Simulation summary

We ran PET-MAD-S 1.6 (machine-learned potential) on IrTiCu6 in P4/mmm, #123 and found that its E_f is 0.0 eV per atom.
We ran PBEsol on ZrTa2Mo6 in P-31m, #162 and found that its elastic modulus C33 is 288.6 GPa, its elastic modulus C44 is 105.1 GPa, its Voigt-Reuss-Hill Poisson ratio ν_VRH is 0.335, its longitudinal sound speed in the polycrystalline material is 5.464 km s⁻¹, its shear sound speed (polycrystalline) is 2.722 km s⁻¹ and its Debye temperature from elastic constants is 358.8 K.
We ran HSE06 on Pb2O3 in P21/c, #14 (P = 4 GPa) and found that its theoretical bandgap is 2.0 eV.
We ran LDA on Ti2MoAlN2 in Imm2, #44 and found that its D(E) averaged from about 0.2 eV below to about 0.2 eV above EF is 0.647 states/eV per atom.
When K2Na2OSe in P4mm, #99 is calculated with HSE06, the theoretical smallest valence-to-conduction band gap at the same k-point is 2.858 eV.
When alpha-Ga2O3 in R-3c, #167 (under biaxial strain of -1.2% in the (10-10) plane) is calculated with SevenNet-0 (machine-learned potential), the E(ε) − E(0) is 2.905 meV/atom and the mean in-plane stress (negative in compression) is -3.897 GPa.
We ran HISS+SOC on IrGe2 in I4/mcm, #140 and found that its average volume per atom is 15 Å³/atom.
When InSnSb in P63mc is calculated with r2SCAN+D3(BJ), the theoretical bandgap is 0.0 eV.
We ran PBEsol on Ti2ZrVGe2 in P-4m2, #115 ((001) plane strained biaxially by -1.5%, remaining dimensions unchanged) and found that its lowest zone-center optical phonon frequency (negative if imaginary) is 111.5 cm^-1.
When Sr2MnI6 in P-31m is calculated with rVV10 (remark: doubtful), the electron band mass is 2.77 m_e.
We ran r2SCAN on BeCuP in R-3m, #166 (remark: doubtful) and found that its electron band mass is 0.40 m_e.
We ran PBEsol on CsPdBr3 in C2/m, #12 and found that its harmonic average of the effective mass of holes over crystal directions is 1.978 m_e, its polycrystalline shear modulus in the Voigt-Reuss-Hill approximation is 3.55 GPa, its Young's modulus (Voigt–Reuss–Hill average) is 9.39 GPa, its Voigt-Reuss-Hill Poisson ratio ν_VRH is 0.322 and its longitudinal sound speed in the polycrystalline material is 1.746 km s⁻¹.